Ba3Ir2O9 (P63/mmc) | r2SCAN meta-GGA | elastic shear modulus 21 GPa | E-modulus 56 GPa
WMo2Tc3Al (P4/mmm) | r2SCAN meta-GGA | elastic shear modulus 134 GPa | E-modulus 344 GPa